First-principles data

With PET-OMat-S (machine-learned potential), we obtain for TaLi2SbS6 (R3) (1 + 1 superlattice) a maximum zone-centre vibrational frequency of the computational cell of 379.5 cm-1.
With PET-OMat-S (machine-learned potential), we obtain for CoMnAg2O4 (P-3m1) (1 + 1 superlattice) a maximum zone-centre vibrational frequency of the computational cell of 626.3 cm-1.